Ca2SnO4 (Pbam), Te substituting for Ca, 1 in 8
functional: HSE06
remark: doubtful: the result may have an error that comes from the set-up or the analysis
average nearest-neighbor distance at the 7-coordinate dopant site: 2.625 Å

Sr2CuO3 (Immm), Ir substituting for Sr, 1 in 10
functional: r2SCAN
remark: doubtful: the cells may differ in a second way, such as a distortion that only some of them made, so their differences needn't come from the stated change
average nearest-neighbor distance at the 7-coordinate dopant site: 2.354 Å